With DFT-PBEsol, we obtain for Co$_3$Ni$_2$ (R$\bar{3}$m) a density of states within about 0.2 eV of the Fermi level of 1.123 states/eV per atom, a spin polarisation near the Fermi level of -72.31 % and a largest spin moment on one atom of 1.658 μB.
Calculations on Ca$_2$Ir$_4$InSi$_3$ (P$\bar{4}$m2) with N12-SX yield a density of states within about 0.2 eV of the Fermi level of 0.274 states/eV per atom.